Simulation summary

MACE-MPA-0 (machine-learned potential) predicts that LiSi2 (P-3m1) has an E_form of 0.04 eV atom⁻¹.
PBEsol predicts that InBPAs (R3m) has an E_form of 0.13 eV atom⁻¹.
PW91 gives HfTiSiGe (Pmm2) (remark: doubtful: it includes the strain energy of another functional's geometry) an E_form of -0.43 eV atom⁻¹.
LDA gives Ta2Al3C4 (P6_3/mmc) (remark: doubtful: it includes the strain energy of another functional's geometry) an E_form of -0.32 eV atom⁻¹.
PET-OMAD-S (machine-learned potential) gives BaTaS3 (P6_3/mmc) an E_form of -1.55 eV atom⁻¹.
MACE-MPA-0 (machine-learned potential) predicts that Hf2CS MAX phase (P63/mmc) has an E_form of -1.38 eV atom⁻¹.
SevenNet-l3i5 (machine-learned potential) gives Sn2ZrTiO6 (P4mm) an E_form of -2.32 eV atom⁻¹.
PBE predicts that Fe4Co3Pt (Cmmm) has an E_form of -0.06 eV atom⁻¹.